{"compound": "TaMoCo4", "space_group": "P-3m1", "method": "HSE", "remark": "doubtful", "energy of formation [eV per atom]": 0.0}
{"compound": "intermetallic CrIr2", "space_group": "#12", "method": "r2SCAN+rVV10", "remark": "doubtful: it includes the strain energy of another functional's geometry", "energy of formation [eV per atom]": -0.1}
{"compound": "BaBiSeS", "space_group": "R3m", "method": "RPA@r2SCAN", "energy of formation [eV per atom]": -1.2}
{"compound": "titanium iridium boride (TiIr2B4)", "space_group": "#71", "method": "DFT-LDA", "remark": "doubtful: it includes the strain energy of another functional's geometry", "energy of formation [eV per atom]": -0.5}
{"compound": "silver bismuth selenide (Ag3BiSe4)", "space_group": "#31", "method": "WC", "remark": "doubtful: it includes the strain energy of another functional's geometry", "energy of formation [eV per atom]": 0.1}
{"compound": "Lu2GeTe", "space_group": "I-42d", "method": "GGA-PBEsol", "energy of formation [eV per atom]": -0.5}
{"compound": "Ca4N2HBr", "space_group": "#166", "method": "PBEsol+D3", "energy of formation [eV per atom]": -1.5}
{"compound": "Ag2GeSiTe4", "space_group": "#39", "method": "GGA-PBEsol", "energy of formation [eV per atom]": 0.1}
{"compound": "Ga2B4N3P3", "space_group": "#156", "method": "GAM", "energy of formation [eV per atom]": 0.0}
{"compound": "Sc4AsTeSe3", "space_group": "#1", "system": "P1 order", "method": "r2SCAN+SOC", "remark": "doubtful: it includes the strain energy of another functional's geometry", "energy of formation [eV per atom]": -1.7}
{"compound": "calcium mercury oxide (Ca2HgO3)", "space_group": "#164", "method": "mBEEF", "energy of formation [eV per atom]": -2.2}
{"compound": "intermetallic UNiGa5", "space_group": "#123", "method": "r²SCAN", "remark": "not the ground state; doubtful", "energy of formation [eV per atom]": -0.4}
{"compound": "α-CsPbBr3", "method": "PET-OMat-S (machine-learned potential)", "energy of formation [eV per atom]": -1.4}
{"compound": "indium bismuth sulfide (In2BiS)", "space_group": "#166", "method": "r²SCAN", "energy of formation [eV per atom]": -0.2}
{"compound": "PbAu2GeO4", "space_group": "#23", "method": "DFT-LDA", "remark": "doubtful: it includes the strain energy of another functional's geometry", "energy of formation [eV per atom]": -0.9}
{"compound": "intermetallic LiVPtCd", "space_group": "#216", "method": "GGA-PBEsol", "energy of formation [eV per atom]": -0.2}
{"compound": "Al4PAsBiSb", "space_group": "#6", "method": "r²SCAN", "energy of formation [eV per atom]": -0.3}
{"compound": "scandium germanide (Sc2Ge3)", "space_group": "#71", "method": "r²SCAN", "energy of formation [eV per atom]": -0.7}
{"compound": "lithium manganese oxide (LiMnO4)", "space_group": "#63", "method": "DFT-LDA", "remark": "doubtful: it includes the strain energy of another functional's geometry", "energy of formation [eV per atom]": -1.7}
{"compound": "potassium ruthenium aluminum hydride (KRuAlH6)", "space_group": "#149", "method": "RPA@r2SCAN", "energy of formation [eV per atom]": -0.2}
{"compound": "cobalt ruthenium palladium germanide (CoRu2PdGe4)", "space_group": "#6", "method": "PET-OMat-S (machine-learned potential)", "energy of formation [eV per atom]": -0.3}
{"compound": "Hg2Cd2S3Se", "space_group": "#25", "method": "SCAN", "energy of formation [eV per atom]": -0.5}
{"compound": "intermetallic V15Cr", "space_group": "#65", "method": "PET-OMat-S (machine-learned potential)", "energy of formation [eV per atom]": 0.0}
{"compound": "intermetallic Fe2Pt3Ni2", "space_group": "#107", "method": "GGA-PBEsol", "energy of formation [eV per atom]": -0.1}
{"compound": "Sn4C2TeSe", "space_group": "#187", "method": "r²SCAN", "energy of formation [eV per atom]": 0.6}
{"compound": "intermetallic MoAu2", "space_group": "#63", "method": "HSE", "remark": "doubtful: it includes the strain energy of another functional's geometry", "energy of formation [eV per atom]": 0.4}
{"compound": "vanadium sulfide (VS2)", "space_group": "#160", "method": "r2SCAN+D3(BJ)", "energy of formation [eV per atom]": -1.1}
{"compound": "yttrium vanadium iridium antimonide (YVIr2Sb2)", "space_group": "#31", "method": "r2SCAN+rVV10", "remark": "doubtful: it includes the strain energy of another functional's geometry", "energy of formation [eV per atom]": -0.8}
{"compound": "SbAlB2P4", "space_group": "P3m1", "method": "r²SCAN", "energy of formation [eV per atom]": -0.1}
{"compound": "Sc5As4Te", "space_group": "#71", "method": "GGA-PBEsol", "energy of formation [eV per atom]": -1.4}
{"compound": "niobium tungsten chromium nitride (Nb4WCr3N4)", "space_group": "#38", "method": "HSE", "energy of formation [eV per atom]": -0.6}
{"compound": "calcium manganese fluoride (CaMnF6)", "space_group": "#225", "method": "r²SCAN", "energy of formation [eV per atom]": -3.3}